Simulation summary

Formula & Symmetry & Functional & Volume [Å³/atom] \\
\hline
trigonal cesium hexafluorostannate(IV) (Cs$_{2}$SnF$_{6}$) & P-3m1 & PET-MAD-S 1.6 (machine-learned potential) & 19.1 \\
tetragonal Cu$_{2}$AuAsSe$_{4}$ & P-42m & GGA-PBE & 23.6 \\